Crystal  Symmetry  Functional  Remark  Energy of mixing from InGaSSe and InAlSSe in the Pm structure [meV/atom]
monoclinic ordered In0.5Al0.125Ga0.375S0.5Se0.5  Pm, no. 6  r2SCAN+D4  doubtful: it includes the strain energy of another functional's geometry  -5.763